First-principles data

At the an optimally tuned hybrid (PBE-based, from HSE06's permittivity, with a spin-orbit correction) level, CaPtF6 in R-3 (permittivity: HSE06) shows a calculated Eg,dir − Eg,fund (OT hybrid functional) of 0.06 eV.